At the r²SCAN level, orthorhombic BaRhGe₂ [#63] shows a nearest neighbours (Rh–Ge) of 2.48 Å and a nearest neighbours (Ba–Ge) of 3.35 Å.